KLi2PSe4 (I-42m) by r²SCAN+rVV10 -> magnitude of C_Q(Li) 0.125 MHz, max. NQR freq. (Li) 0.063 MHz, zz component of the P electric-field-gradient tensor in its principal axis system 0.11 ×10²¹ V/m², quadrupole asymmetry parameter for phosphorus 0.00, zz component of the Se electric-field-gradient tensor in its principal axis system 48.4 ×10²¹ V/m², quadrupole asymmetry parameter for selenium 0.11
SrZnOSe (Pnma) by r²SCAN -> magnitude of C_Q(Zn) 20.6 MHz, max. NQR freq. (Zn) 6.06 MHz, zz component of the O electric-field-gradient tensor in its principal axis system 7.06 ×10²¹ V/m², quadrupole asymmetry parameter for oxygen 0.55, magnitude of C_Q(O) 4.37 MHz, max. NQR freq. (O) 1.25 MHz
TaMn2Ga5 (I4/mmm) by r²SCAN -> magnitude of C_Q(Mn) 42.7 MHz, max. NQR freq. (Mn) 12.8 MHz
CaRuIr2Ga4 (R-3m) by r²SCAN -> magnitude of C_Q(Ru) 29.2 MHz, max. NQR freq. (Ru) 8.75 MHz
SrPdSb (I41md) by r²SCAN+rVV10 -> magnitude of C_Q(Pd) 155 MHz, max. NQR freq. (Pd) 46.6 MHz, zz component of the Sb electric-field-gradient tensor in its principal axis system -2.98 ×10²¹ V/m², quadrupole asymmetry parameter for antimony 0.66, magnitude of C_Q(Sb) 39.2 MHz, max. NQR freq. (Sb) 11.0 MHz
Ba2MgPt4Ge3 (P-4m2) by r²SCAN -> magnitude of C_Q(Mg) 5.04 MHz, max. NQR freq. (Mg) 1.51 MHz
Ba3Co4Ge4 (I-43m) by r²SCAN -> magnitude of C_Q(Co) 34.0 MHz, max. NQR freq. (Co) 7.28 MHz, zz component of the Ge electric-field-gradient tensor in its principal axis system -6.66 ×10²¹ V/m², quadrupole asymmetry parameter for germanium 0.00, magnitude of C_Q(Ge) 31.6 MHz, max. NQR freq. (Ge) 5.26 MHz
Mg8NiIn2 (Immm) by r²SCAN -> magnitude of C_Q(In) 75.2 MHz, max. NQR freq. (In) 12.5 MHz
TaV2Te6 (C2/m) by r²SCAN+rVV10 -> magnitude of C_Q(V) 4.71 MHz, max. NQR freq. (V) 0.916 MHz
C13H8Cl2O (C2/c) by r²SCAN+rVV10 -> magnitude of C_Q(Cl) 68.9 MHz, max. NQR freq. (Cl) 34.6 MHz
Ba2CaMg3Sn4 (P-4m2) by r²SCAN -> magnitude of C_Q(Ca) 0.681 MHz, max. NQR freq. (Ca) 0.146 MHz
ScRuB4 (Pbam) by r²SCAN -> magnitude of C_Q(Ru) 40.8 MHz, max. NQR freq. (Ru) 11.3 MHz
ScZrMnSi2 (C2/m) by r²SCAN -> magnitude of C_Q(Zr) 17.5 MHz, max. NQR freq. (Zr) 5.14 MHz, zz component of the Mn electric-field-gradient tensor in its principal axis system -2.16 ×10²¹ V/m², quadrupole asymmetry parameter for manganese 0.27, magnitude of C_Q(Mn) 17.2 MHz, max. NQR freq. (Mn) 5.10 MHz
Mg2HfFe9 (R-3m) by r²SCAN -> magnitude of C_Q(Hf) 1893 MHz, max. NQR freq. (Hf) 406 MHz
BaSrBr4 (R-3m) by r²SCAN+rVV10 -> magnitude of C_Q(Sr) 2.53 MHz, max. NQR freq. (Sr) 0.422 MHz
DyPd2Ga (Pnma) by r²SCAN -> magnitude of C_Q(Ga) 20.4 MHz, max. NQR freq. (Ga) 10.2 MHz
TaNiSe2 (P21/c) by r²SCAN+rVV10 -> magnitude of C_Q(Ta) 1683 MHz, max. NQR freq. (Ta) 354 MHz
TiCuSn (P6_3mc) by r²SCAN -> magnitude of C_Q(Cu) 2.04 MHz, max. NQR freq. (Cu) 1.03 MHz, zz component of the Sn electric-field-gradient tensor in its principal axis system 8.51 ×10²¹ V/m², quadrupole asymmetry parameter for tin 0.02
Ba2Cu2FeF12 (P-1) by r²SCAN+U -> magnitude of C_Q(Cu) 57.5 MHz, max. NQR freq. (Cu) 28.9 MHz, zz component of the Fe electric-field-gradient tensor in its principal axis system -5.12 ×10²¹ V/m², quadrupole asymmetry parameter for iron 0.18
CaCoP (P2_13) by r²SCAN -> magnitude of C_Q(Co) 6.33 MHz, max. NQR freq. (Co) 1.36 MHz, zz component of the P electric-field-gradient tensor in its principal axis system 3.38 ×10²¹ V/m², quadrupole asymmetry parameter for phosphorus 0.00
Hf2Au6Ga (C2/m) by r²SCAN -> magnitude of C_Q(Ga) 9.08 MHz, max. NQR freq. (Ga) 4.61 MHz
VCrFe2 (Cmm2) by r²SCAN -> magnitude of C_Q(Cr) 1.99 MHz, max. NQR freq. (Cr) 1.04 MHz
ScHf2Ni4Ge2Si2 (Immm) by r²SCAN -> magnitude of C_Q(Hf) 970 MHz, max. NQR freq. (Hf) 198 MHz, zz component of the Ni electric-field-gradient tensor in its principal axis system 1.48 ×10²¹ V/m², quadrupole asymmetry parameter for nickel 0.60, magnitude of C_Q(Ni) 5.81 MHz, max. NQR freq. (Ni) 3.08 MHz
RbKSnS3 (P-1) by r²SCAN+rVV10 -> magnitude of C_Q(K) 1.26 MHz, max. NQR freq. (K) 0.639 MHz, zz component of the Sn electric-field-gradient tensor in its principal axis system -14.0 ×10²¹ V/m², quadrupole asymmetry parameter for tin 1